Simulation summary

compound  symmetry  system  functional  remark  isotropic ⁶⁷Zn hyperfine coupling a [MHz]  axial ⁶⁷Zn hyperfine coupling b (A∥ = a + 2b) [MHz]
wurtzite ZnO  P63mc  Cu on Zn's site next to N on O's site, charge +3, spin 1/2, about Cs symmetry, nucleus: Zn with 3 O at 1.91 Å, 3.16 Å from the atom with the most spin, mean of 2 alike  PBEsol on HSE06 geometries  may be spin-contaminated; the isotropic part lacks core polarization  8.02  1.68
indium gallium zinc oxide  P2/m  W replacing In (WIn), Ga and Zn ordered in rows, charge +1, spin 1, on the In site with 6 O at a mean 2.19 Å, about C2h symmetry, nucleus: Zn with 4 O at 1.96 to 2.04 Å, 3.55 Å from the atom with the most spin, mean of 4 alike  r2SCAN on HSE06 geometries  sensitive to the k-mesh; the isotropic part lacks core polarization  3.25  0.17